crystal, system, theory, remark, result
gaseous GeHMeCl, name: chlorohydrido(methyl)germanium, B2GP-PLYP-D3(BJ)//ωB97X-D3(BJ), not checked against measurements, first vertical ionization energy 8.41 eV; adiabatic ionization potential 7.37 eV; vertical EA 1.25 eV; EA_ad 2.07 eV; vertical detachment energy (VDE) of the anion 2.69 eV
gaseous CFCl, name: chlorofluoromethylene, CCSD(T)//ωB97X-D3(BJ), -, first vertical ionization energy 10.97 eV; adiabatic ionization potential 10.16 eV; EA_ad 1.00 eV